formula	symmetry	system	theory	remark	net spin moment of the cell [μB]	largest spin moment on one atom [μB]
orthorhombic Tl2PdFBr3	Amm2	S on the Br site (site 1 of 2), 1 out of 12	rVV10	doubtful: the moment doesn't fit the electron count, so bands are partly filled on this k-mesh	0.631	0.236